Simulation summary

Mg2RhAg (P4/mmm) by isotropic Eliashberg theory in r2SCAN -> superconducting temperature by isotropic Eliashberg theory in r2SCAN, with any correction for spin-orbit coupling 0.0 K
K2NiF4-type CoSr2O4 by DFT-r2SCAN -> density 5.54 g/cm³, energy above competing phases 18 meV/atom, cohesive energy 5.11 eV/atom, states at Fermi level 0.29 per eV per atom